{"formula": "MnPt2Zr", "case": "thin film exposing the (100) face, about 8 Å thick, with iron in place of the outermost manganese", "xc": "r²SCAN", "remark": "doubtful", "work function Φ [eV]": 4.29}
{"formula": "LiNbOsSn (110)", "sg": "F-43m, #216", "case": "film 8.9 angstroms in thickness", "xc": "GGA-PBEsol", "work function Φ [eV]": 4.16}
{"formula": "GaRhSr2 (11-20)", "sg": "R3m, #160", "case": "film 4.3 angstroms in thickness", "xc": "vdW-DF-cx", "work function Φ [eV]": 1.84}
{"formula": "InMgSc3 (110)", "sg": "Cmcm, #63", "case": "film 9.1 angstroms in thickness", "xc": "GGA-PBEsol", "work function Φ [eV]": 3.37}
{"formula": "Au3In2Pd6Sb (001)", "sg": "Immm, #71", "case": "film 6.4 angstroms in thickness", "xc": "EV93", "work function Φ [eV]": 3.95}
{"formula": "AgHf6Sb2", "case": "thin film exposing the (10-10) face, thickness ≈ 13 Å, indices referred to the ordered cell", "xc": "GGA-PBEsol", "work function Φ [eV]": 4.06}
{"formula": "LaRh2Ti2 (100)", "sg": "I4/mmm, #139", "case": "film 4.3 angstroms in thickness", "xc": "HSE", "work function Φ [eV]": 3.57}
{"formula": "Bi2Sb2Te3", "sg": "R-3m", "case": "(11-20) surface, 10.9 Å film", "xc": "GGA-PBEsol", "work function Φ [eV]": 4.37}
{"formula": "V2CSn MAX phase", "sg": "P63/mmc", "case": "(11-20) surface, 4.6 Å film", "xc": "r²SCAN", "work function Φ [eV]": 4.00}
{"formula": "S2Sn", "case": "substitutional Sb impurity at the S site in a sheet, on 1 of 24 sublattice sites", "xc": "r²SCAN", "remark": "doubtful", "work function Φ [eV]": 6.12}
{"formula": "TiV3", "sg": "P4/nmm", "case": "(100) surface, 8.9 Å film", "xc": "HSE03", "work function Φ [eV]": 3.52}
{"formula": "NbNi3", "case": "thin film exposing the (001) face, about 14 Å thick, with antimony in place of the outermost niobium", "xc": "GGA-PBEsol", "work function Φ [eV]": 4.53}
{"formula": "HfFeP", "sg": "Pnma", "case": "(100) surface, 9.3 Å film", "xc": "GGA-PBEsol", "work function Φ [eV]": 4.80}
{"formula": "NiP2Zr2 (11-20)", "sg": "P63/mmc, #194", "case": "film 3.7 angstroms in thickness", "xc": "N12", "work function Φ [eV]": 3.75}
{"formula": "Ag2InSSe2 (010)", "sg": "Cc, #9", "case": "film 6.2 angstroms in thickness", "xc": "HSE", "work function Φ [eV]": 6.16}
{"formula": "NbWS2Te2", "case": "sheet", "xc": "BEEF-vdW", "remark": "doubtful", "work function Φ [eV]": 5.18}
{"formula": "GaMgNiRu (110)", "sg": "F-43m, #216", "case": "film 6.3 angstroms in thickness", "xc": "r2SCAN+rVV10", "work function Φ [eV]": 4.44}
{"formula": "F2TlV (11-20)", "sg": "R-3m, #166", "case": "film 4.9 angstroms in thickness", "xc": "HSE", "work function Φ [eV]": 3.05}
{"formula": "NbW2Mo3", "sg": "Cmmm", "case": "(010) surface, 4.7 Å film", "xc": "r2SCAN+D3(BJ)-ATM", "work function Φ [eV]": 3.84}
{"formula": "ZrNbTe4", "sg": "C2/m", "case": "sheet, 2 layers", "xc": "r²SCAN", "work function Φ [eV]": 4.77}
{"formula": "PdZn5", "case": "thin film exposing the (010) face, slab thickness of about 12 Å", "xc": "GGA-PBEsol", "work function Φ [eV]": 4.49}
{"formula": "Z phase (CrNNb)", "case": "(101) surface, film 11.1 angstroms in thickness", "xc": "HISS", "work function Φ [eV]": 4.04}
{"formula": "Rh8Ti (110)", "sg": "I4/mmm, #139", "case": "film 17.1 angstroms in thickness", "xc": "r2SCAN+SOC", "work function Φ [eV]": 4.83}
{"formula": "TiTaMoAl", "sg": "P4mm", "case": "(110) surface, 6.9 Å film", "xc": "r2SCAN+SOC", "work function Φ [eV]": 4.73}
{"formula": "NbTa6 (100)", "sg": "C2/m, #12", "case": "film 10.3 angstroms in thickness", "xc": "GGA-PBEsol", "work function Φ [eV]": 4.18}
{"formula": "Au5CuSn6 (10-10)", "sg": "P-31m, #162", "case": "film 12.9 angstroms in thickness", "xc": "HSE", "work function Φ [eV]": 4.42}
{"formula": "IrLaPtSi2 (100)", "sg": "P4/nmm, #129", "case": "film 8.4 angstroms in thickness", "xc": "N12-SX", "work function Φ [eV]": 4.06}
{"formula": "PtPd3Ag2", "sg": "P21/m", "case": "(100) surface, 7.9 Å film", "xc": "r²SCAN", "work function Φ [eV]": 5.13}
{"formula": "In3NiPd (11-20)", "sg": "P-3m1, #164", "case": "film 8.9 angstroms in thickness", "xc": "HISS", "work function Φ [eV]": 4.45}
{"formula": "AlAs2Hf6 (10-10)", "sg": "P-62m, #189", "case": "film 6.3 angstroms in thickness", "xc": "TM", "work function Φ [eV]": 3.86}
{"formula": "Nb4Ti4Zn (100)", "sg": "I4/mmm, #139", "case": "film 4.7 angstroms in thickness", "xc": "r²SCAN", "work function Φ [eV]": 3.59}
{"formula": "L21 Ag2InY (110)", "case": "film 4.9 angstroms in thickness", "xc": "LDA", "work function Φ [eV]": 4.11}